Compound & Space group & Functional & Result \\
\hline
BaMgMo2O8 & P-3m1 & r2SCAN & volumetric mass density 3.96 g cm⁻³; decomposition energy ΔE$_d$ (compound minus competing phases) 19 meV atom⁻¹; crystal binding energy relative to isolated atoms 5.75 eV per atom \\
orthorhombic ScZr$_3$Ni$_2$ & Cmmm & r2SCAN & volumetric mass density 6.54 g cm⁻³; crystal binding energy relative to isolated atoms 5.34 eV per atom; density of states at the Fermi energy 1.072 per eV per atom \\
tetragonal ordered InSe$_{0.5}$S$_{0.5}$ & P4/nmm & r2SCAN+rVV10 & volumetric mass density 6.06 g cm⁻³; decomposition energy ΔE$_d$ (compound minus competing phases) 40 meV atom⁻¹; crystal binding energy relative to isolated atoms 3.41 eV per atom \\
orthorhombic BaHgSe$_2$ & Pnma & r2SCAN+rVV10 & volumetric mass density 6.77 g cm⁻³; decomposition energy ΔE$_d$ (compound minus competing phases) 18 meV atom⁻¹; crystal binding energy relative to isolated atoms 3.44 eV per atom \\
tetragonal RbBaBiBr$_2$ & P4/nmm & r2SCAN+rVV10 & volumetric mass density 5.40 g cm⁻³; decomposition energy ΔE$_d$ (compound minus competing phases) 36 meV atom⁻¹; crystal binding energy relative to isolated atoms 3.48 eV per atom; density of states at the Fermi energy 0.07 per eV per atom \\
monoclinic Ag$_3$I$_5$ & C2 & r2SCAN+rVV10 & volumetric mass density 5.63 g cm⁻³; decomposition energy ΔE$_d$ (compound minus competing phases) 24 meV atom⁻¹; crystal binding energy relative to isolated atoms 2.27 eV per atom \\
cubic Ca$_3$Lu$_2$Sn$_3$O$_{12}$ & Ia-3d & r2SCAN & volumetric mass density 5.91 g cm⁻³; crystal binding energy relative to isolated atoms 5.68 eV per atom \\
half-Heusler YNiBi & - & r2SCAN+rVV10 & volumetric mass density 8.95 g cm⁻³; decomposition energy ΔE$_d$ (compound minus competing phases) -6 meV atom⁻¹; crystal binding energy relative to isolated atoms 4.70 eV per atom \\
orthorhombic K$_2$AuAs & Cmcm & r2SCAN+rVV10 & volumetric mass density 5.08 g cm⁻³; decomposition energy ΔE$_d$ (compound minus competing phases) -58 meV atom⁻¹; crystal binding energy relative to isolated atoms 2.78 eV per atom \\
CaHSeI & P63mc & r2SCAN+rVV10 & volumetric mass density 3.53 g cm⁻³; decomposition energy ΔE$_d$ (compound minus competing phases) 40 meV atom⁻¹; crystal binding energy relative to isolated atoms 3.42 eV per atom \\
rhombohedral PtSnF$_6$ & R-3 & r2SCAN+rVV10 & volumetric mass density 5.97 g cm⁻³; decomposition energy ΔE$_d$ (compound minus competing phases) 238 meV atom⁻¹; crystal binding energy relative to isolated atoms 3.75 eV per atom \\
triclinic LiBiCl$_4$ & P-1 & r2SCAN+rVV10 & volumetric mass density 4.13 g cm⁻³; decomposition energy ΔE$_d$ (compound minus competing phases) 28 meV atom⁻¹; crystal binding energy relative to isolated atoms 3.06 eV per atom \\
rhombohedral BaTiF$_6$ & R-3m & r2SCAN & volumetric mass density 4.34 g cm⁻³; decomposition energy ΔE$_d$ (compound minus competing phases) -96 meV atom⁻¹; crystal binding energy relative to isolated atoms 5.47 eV per atom \\
trigonal Cu$_4$SI$_2$ & P-3m1 & r2SCAN+D4 & volumetric mass density 6.14 g cm⁻³; decomposition energy ΔE$_d$ (compound minus competing phases) 67 meV atom⁻¹ \\
rhombohedral NaIrS$_2$ & R3m & r2SCAN & volumetric mass density 6.39 g cm⁻³; decomposition energy ΔE$_d$ (compound minus competing phases) 31 meV atom⁻¹; crystal binding energy relative to isolated atoms 4.36 eV per atom \\
K2Sn2Ge2O7 & P-3m1 & r2SCAN & volumetric mass density 4.30 g cm⁻³; decomposition energy ΔE$_d$ (compound minus competing phases) -43 meV atom⁻¹; crystal binding energy relative to isolated atoms 4.58 eV per atom \\